DFT results

According to r2SCAN on HSE06 geometries, Mg on Si's site next to a vacancy of O in alpha-quartz SiO2 (P3221) (charge -1, spin 1/2, about C1 symmetry, nucleus: O with 2 Si at 1.61 to 1.62 Å, 1.62 Å from the atom with the most spin) (remark: in a test radical the isotropic part was over 25% off the all-electron value) has a ¹⁷O Fermi contact term of -47.8 MHz and a uniaxial hyperfine constant b of the oxygen-17 nucleus (A∥ = a + 2b) of -13.1 MHz.